Calculated properties

Q: What does r2SCAN+D3(BJ) give for TaSe2 in R-3m, rhombohedral ((0001) in-plane biaxial strain of -0.8%)?
A: The ε_zz (z normal to the (0001) plane) is 0.357 %.

Q: What does r2SCAN+D3(BJ) give for C6Cl2N2S4 in P21/c, monoclinic (at p = 6 GPa) (remark: without LO-TO splitting)?
A: The top zone-centre optical mode is 1590 cm-1.

Task: estimate the HSE06+D3(BJ) result for Al2Ga2Se3Te3 in P2/m (remark: doubtful: it includes the strain energy of another functional's geometry).
Answer: ΔE_f -0.50 eV/atom

Q: What does PBEsol+DMFT give for Mn8V3CrIr4 in Pm-3m?
A: The calculated band gap E_g is 0.00 eV.